Calculated properties

aluminum nitride, S_N-O_N, charge +1, spin 1/2, about C1 symmetry, nucleus: Al with 4 N at 1.88 to 1.91 Å, 3.25 Å from the atom with the most spin by PBEsol on HSE06 geometries (remark: this charge is never the stable one) → quadrupole coupling eQVzz/h of ²⁷Al -1.37 MHz, net spin on the atom (in its Voronoi cell) 0.011 electrons
Hf(cyclo[CCHCHCHCH])CpCl adsorbed on Hf/N-terminated HfN(100) by rev-vdW-DF2 → shortest bond from adsorbate Hf to surface N 2.24 Å, shortest bond from adsorbate Hf to surface Hf 3.04 Å, shortest bond from adsorbate C to surface Hf 2.34 Å, shortest bond from adsorbate Cl to surface Hf 2.62 Å, longest Hf-C bond length within the adsorbate 2.52 Å, longest C-C bond length within the adsorbate 1.46 Å
α-cristobalite SiO2(101) with 4.9 NH2 per nm², etch step (*O)3SiF + HCl(g) → (*O)2SiClF + *OH (HCl breaking the Si-O back bond), 1.63 nm² cell by HSE06-D3(BJ)//r2SCAN+rVV10 with a CCSD(T) cluster correction (remark: not checked against measurements; a proton is already shared or passed in the adsorbed state; the surface is metastable, as it has a lower form) → adsorption energy before reaction (negative if bound) -0.53 eV
tungsten disulfide in P63/mmc, 2H polytype, in tension along [2-1-10], other stresses relaxed by r2SCAN+rVV10 → gap between the layers (at 12.5% tensile strain) 3.080 Å, gap between the layers (at 15% tensile strain) 3.072 Å
single W adatom on Cu(100) with both in-plane lattice constants reduced by 3% by PBEsol (remark: the same calculation in r2SCAN+rVV10 missed its lab check on metal adatoms; the adatom is metastable, as it's lower once it enters or rearranges the surface; functionals disagree on its spin) → adsorption energy from the free atom (negative if bound) -4.101 eV
vapor-phase ligand metathesis of GeCl4 with SiF4 giving GeCl3F and SiClF3 by PW6B95-D3(BJ)//ωB97X-D3(BJ) (remark: not checked against measurements) → reaction enthalpy at 298 K 59.9 kJ/mol
gaseous Ni(PF3)2, name: bis(trifluorophosphine)nickel by G0W0@ωB97X-D3(BJ)//ωB97X-D3(BJ) (remark: not checked against measurements) → binding energy of occupied level 13 (counted from the highest, with levels of like energy grouped) 38.2 eV, binding energy of occupied level 14 (counted from the highest, with levels of like energy grouped) 39.7 eV
a single Rh adatom at a close-packed step of V(110) by PBEsol (remark: the adatom is metastable, as it's lower once it enters or rearranges the surface) → distance to the nearest V atom (at the step's foot) 2.32 Å, Bader charge (at the step's foot) -1.05 e, magnitude of its Hirshfeld spin moment (at the step's foot) 0.00 μB
Al7BN8 in Cm, Ir_Al, an ordered alloy, on the 4b site with 4 N neighbours at a mean 1.90 Å, with the pure elements as reservoirs by HSE06 (remark: a hybrid suits this metal reservoir poorly; not checked against measurements) → formation energy with Fermi level in mid gap 6.75 eV, most stable charge with Fermi level in mid gap 0.00 e, formation energy with Fermi level at valence band top (charge +3) 2.76 eV, formation energy with Fermi level at valence band top (charge +2) 3.01 eV, formation energy with Fermi level at valence band top (charge +1) 4.63 eV, formation energy with Fermi level at valence band top (charge 0) 6.75 eV
Ba-doped antipolar orthorhombic Pbca Hf0.5Zr0.5O2 with 3.12% Ba on the cation sites and 1.56% charge-compensating O vacancies on the O sites, clamped to the polar phase's (001) plane at -2% biaxial strain, in its own lowest orientation, one quasi-random Zr16Hf15BaO63 cell by r2SCAN+rVV10 (remark: not checked against measurements) → energy relative to the polar Pca21 film -46.2 meV per formula unit
S replacing O near the interface of amorphous HfO2 on a single WS2 layer, 6.0 Å into the amorphous HfO2 from interface 1, at a site bonded to 3 Hf by HSE06+D3(BJ) (remark: one site in one model; one charge is only metastable; this method missed its lab check; includes rebonding) → vertical level above valence band of monolayer WS2 (charge +1 to 0) 1.17 eV, relaxation energy after the vertical transition (charge +1 to 0) 1.18 eV, mass-weighted displacement ΔQ between the charge states (+1/0) 5.6 amu^½ Å
baddeleyite-type hafnia, Zr_Hf-Nb_Hf, charge -1, spin 1, about C1 symmetry, nucleus: O with 3 Hf at 2.12 to 2.23 Å and 1 Nb at 2.22 Å, 2.22 Å from the atom with the most spin by HSE06 → isotropic ¹⁷O hyperfine coupling a 0.50 MHz, axial ¹⁷O hyperfine coupling b (A∥ = a + 2b) -2.15 MHz, quadrupole coupling eQVzz/h of ¹⁷O -0.78 MHz, field-gradient asymmetry η 0.75, net spin on the atom (in its Voronoi cell) 0.058 electrons, net p spin on the atom (in its PAW sphere) 0.010 electrons
the gas-phase oxygen transfer MoBr4 + N2O → MoOBr4 + N2 by r2SCAN-D4//ωB97X-D3(BJ) (remark: the same calculation in ωB97M-V missed its lab check on activation energies; spin-contaminated; a far lower saddle may exist) → activation enthalpy at 298 K (from separated reactants, singlet path) 100.0 kJ/mol
Co(CO)3(NO) on Co/Si-terminated CoSi(100) with 2.6 preadsorbed N(CH3)2 per nm², 1.17 nm² cell by rev-vdW-DF2 (remark: a pose with a barely broken bond is lower; an adsorbed state may be short-lived; it may split as it lands) → net Bader charge on the adsorbate -1.56 e, work function change on adsorption 0.62 eV, highest harmonic wavenumber of the adsorbate 2016 cm-1
amorphous GeSe, one H2 molecule, at one cell's bottleneck, centred 2.11 Å from the nearest atom of the undisturbed glass, closest contact H to Se 2.54 Å by r2SCAN on r2SCAN+rVV10 geometries (remark: not checked against measurements; a learned potential made the glass) → barrier to permeation (highest point of the easiest path through the glass, relative to the free gas) 0.74 eV, barrier to diffusion (highest point of the easiest path through the glass, relative to the lowest site) 0.75 eV
adlayer of OH on Al/Cu-terminated η2-CuAl(001) (axes b < c < a), 1.23 nm² cell by optB88-vdW//rev-vdW-DF2 (remark: not checked against measurements; the surface itself rearranges; at best metastable in rev-vdW-DF2; may be far too high, as forms that rebuild the surface were set aside) → mean formation energy per adsorbate (13.0 per nm², against H2O(g) and H2(g)) -1.34 eV
amorphous multicomponent oxide with In, Ga and Zn cations in a mole ratio of 2:3:1, O atom (neighbours Ga at 1.92 Å (which has 4 O), Ga at 1.95 Å (5 O), In at 2.19 Å (6 O), Zn at 2.39 Å (4 O); 2.42 Å from the defect) at interstitial H (charge -1; as H on metal; nearest metals Zn at 1.7 Å, Ga at 2.0 Å, In at 2.2 Å, In at 2.3 Å and Zn at 2.9 Å) by HSE06 ΔSCF on r2SCAN geometries (remark: not checked against measurements; a learned potential made the glass; usually not the lowest form at this charge; without the cell's charged background, about 0.2 eV higher per unit of positive charge) → core-level O 1s binding-energy shift (relative to its element's mean in the defect-free film) -0.24 eV
gaseous SnMe3(vinyl), name: trimethyl(vinyl)tin by G0W0@ωB97X-D3(BJ)//ωB97X-D3(BJ) → binding energy of occupied level 1 (counted from the highest, with levels of like energy grouped) 9.7 eV
Cl occupying an interstitial site under the Si-terminated (021) face of C49-TiSi2, axes a < c < b, 1.2 Cl atoms/nm², most stable site 2.37 to 4.73 Å deep by rev-vdW-DF2 (remark: the real surface would probably be partly covered by its own adatoms; metastable, as a structure with a displaced host atom lies over 1 eV lower) → largest displacement of a host atom 1.11 Å, strain energy of the host lattice 4.53 eV
sinoite (disilicon dinitride oxide), P_Si-Al_Si, charge -1, spin 1/2, about C1 symmetry, nucleus: N with 2 Si at 1.69 to 1.70 Å and 1 P at 1.89 Å, 1.89 Å from the atom with the most spin by HSE06 (remark: this charge is never the stable one) → isotropic ¹⁴N hyperfine coupling a 95.2 MHz, axial ¹⁴N hyperfine coupling b (A∥ = a + 2b) 10.2 MHz, quadrupole coupling eQVzz/h of ¹⁴N -2.46 MHz, field-gradient asymmetry η 0.58, net spin on the atom (in its Voronoi cell) 0.224 electrons, net s spin on the atom (in its PAW sphere) 0.032 electrons
α-aluminium fluoride in R-3c, Ir_Al by r2SCAN (remark: this charge state isn't settled) → distance from the Ir atom to its nearest neighbour, F (charge -1) 2.04 Å, displacement of the Ir atom from the lattice site (charge -1) 0.00 Å, distance from the Ir atom to its nearest neighbour, F (charge -2) 2.01 Å, displacement of the Ir atom from the lattice site (charge -2) 0.32 Å, distance from the Ir atom to its nearest neighbour, F (charge -4) 2.00 Å, displacement of the Ir atom from the lattice site (charge -4) 0.45 Å
rhenium in P63/mmc, Cr diffusion by exchange with a vacancy, on Re's site, paired with a vacancy of Re by PBEsol on r2SCAN geometries → magnetic moment of Cr (in the lowest state) 0 μB
gaseous Hf(NMe2)3(NEtMe), name: tris(dimethylamido)(ethylmethylamido)hafnium by G0W0@ωB97X-D3(BJ)//ωB97X-D3(BJ) (remark: not checked against measurements) → binding energy of occupied level 1 (counted from the highest, with levels of like energy grouped) 7.8 eV, binding energy of occupied level 2 (counted from the highest, with levels of like energy grouped) 8.1 eV, binding energy of occupied level 3 (counted from the highest, with levels of like energy grouped) 8.5 eV, binding energy of occupied level 4 (counted from the highest, with levels of like energy grouped) 10.8 eV, binding energy of occupied level 5 (counted from the highest, with levels of like energy grouped) 11.2 eV, binding energy of occupied level 6 (counted from the highest, with levels of like energy grouped) 12.4 eV
HfSiO4 in I41/amd, Ti on Hf's site next to a vacancy of Hf, charge -1, spin 1/2, about C1 symmetry, nucleus: O with 1 Si at 1.58 Å and 1 Hf at 2.00 Å, 2.9 Å from the atom with the most spin by PBEsol on HSE06 geometries (remark: this charge is never the stable one) → isotropic ¹⁷O hyperfine coupling a -4.17 MHz, axial ¹⁷O hyperfine coupling b (A∥ = a + 2b) -12.9 MHz, quadrupole coupling eQVzz/h of ¹⁷O -3.13 MHz, net spin on the atom (in its Voronoi cell) 0.082 electrons
gas-phase dissociative electron attachment e⁻ + BMe2(Me-amd) → BMe2⁻ + Me-amd, Me-amd: N,N'-dimethylacetamidinato by B2GP-PLYP-D3(BJ)//ωB97X-D3(BJ) (remark: not checked against measurements) → thermochemical threshold energy at 0 K 5.22 eV
amorphous phase of In2O3, reaction In-O + HBr → In-Br + H-O of one molecule with one In-O bond, at one 2.07 Å bond picked for a low transition state and for a low product, with the attacked In bonded to 5 O, and the leaving O to 3 In at angles of 93° and 115° to the bond by r2SCAN+rVV10 (remark: this method missed its lab check on reaction energies; a learned potential made the glass; other bonds change too; the search is unsure in glasses with a metal; the molecule splits at another bond first; the attacked bond doesn't fully break) → free energy of reaction (each gas at 1 bar, 25 °C) 0.20 eV, free energy of reaction (each gas at 1 bar, 400 °C) 0.83 eV, free energy of reaction (each gas at 1 bar, 900 °C) 1.66 eV
freestanding rutile-type TiO2 (P42/mnm) nanosheet with (110) faces and a thickness of 6 cation layers, 2×1 cell, bare, doped with 2 Gd for Ti and 1 O vacancy per 38 Å² cell, dopants in the outermost cation layer by PBEsol on r2SCAN+rVV10 geometries (remark: not checked against measurements; includes a lasting rearrangement of the host) → solution energy (taking up bixbyite Gd2O3 and giving off rutile TiO2) 0.293 eV per Gd, change on doping in the vacuum-level step (face near the dopants minus far face) -0.47 eV
4H-silicon carbide, F_C-Be_Si, 4H polytype, charge 0, spin 1/2, on the hexagonal site of Si and the quasi-cubic site of C, about C1 symmetry, nucleus: Si with 4 C at 1.84 to 1.91 Å, 3.12 Å from the atom with the most spin by PBEsol on HSE06 geometries (remark: this charge is never the stable one; the isotropic part lacks core polarization) → isotropic ²⁹Si hyperfine coupling a -78.3 MHz, axial ²⁹Si hyperfine coupling b (A∥ = a + 2b) -1.22 MHz
interstitial O near the interface of amorphous HfO2 on amorphous Al2O3, 4.4 Å into the amorphous HfO2 from interface 2, bonded to 1 Hf + 2 O at charge +2, bonded to 3 Hf at charge -2 by r2SCAN (remark: one site in one model; shallow levels aren't counted) → stable charge with the Fermi level at the VBM of amorphous HfO2 0.00 e, stable charge with the Fermi level at the CBM of amorphous HfO2 -2 e
a Ge dangling bond (backed by two Ge and one O) near the interface of GeO2 on Ge(001), 0.9 Å into the Ge from interface 1, total charge 0, reaction: Ge-H + NH3 → Ge-NH2 + H2 by RPBE (remark: one path at one site in one model; the bonds that change differ from those named; an end point may not be fully relaxed; may include a change elsewhere in the stack; more than one step, with one saddle converged; the path dips below its start; not checked against measurements) → forward barrier 1.26 eV
a-Al2O3/a-In3GaZn2O8 stack, In atom (bonded to 5 O at 2.08 to 2.24 Å; 2.5 Å from the defect's centre; 7.0 Å into the amorphous In3GaZn2O8 from the other interface) at an O vacancy with added 2 H (charge +4; 6.8 Å into the amorphous In3GaZn2O8 from the interface) in a stack by r2SCAN ΔSCF on HSE06 geometries (remark: atoms' shifts narrowly missed their lab check; one small model of the interface; includes a wider rearrangement of the stack; an unsure alignment; the passivant doesn't stay bonded at the defect; the defect has rebonded away from its first site) → core-level In 3d binding-energy shift (relative to the mean line inside the amorphous In3GaZn2O8 without the defect) 0.98 eV
N on O's site near the interface of SiO2 on Si(001), 5.5 Å into the amorphous SiO2 from interface 2, at a site bonded to 2 Si by TASK (remark: one site in one model; shallow levels aren't counted) → stable charge across the gap of Si -1 e